Computed values

compound & space group & case & method & net spin on the atom (in its Voronoi cell) [electrons] \\
\hline
monoclinic hafnium(IV) oxide & P2$_1$/c & Tc dopant on a Hf site, charge -2, spin 1/2, about C1 symmetry, nucleus: Hf with 7 O at 2.03 to 2.27 Å, 3.13 Å from the atom with the most spin & r²SCAN on HSE06 geometries & 0.000 \\
4H-silicon carbide & - & Al-Cl pair (Al$_{\mathrm{Si}}$–Cl$_{\mathrm{C}}$), 4H polytype, charge -1, spin 1/2, on the hexagonal site of C and the quasi-cubic site of Si, about C1 symmetry, nucleus: Si with 4 C at 1.88 to 1.90 Å, 2.65 Å from the atom with the most spin & r²SCAN on HSE06 geometries & 0.055 \\